| crystal | symmetry | case | theory | ionization potential (IP) [eV] |
|---|---|---|---|---|
| bismuthinite (Bi$_{2}$S$_{3}$) | Pnma | (100) slab | r2SCAN meta-GGA | 5.83 |
| (100)-oriented Ca$_{3}$CdO$_{4}$ surface | I4/mmm | - | r2SCAN meta-GGA | 4.22 |
| (20$\bar{1}$)-oriented NaBiSiO$_{5}$ surface | C2/c | - | r2SCAN meta-GGA | 5.76 |
| NaLiMgSiTe4 | I-4 | (100) surface | r²SCAN+rVV10 | 5.67 |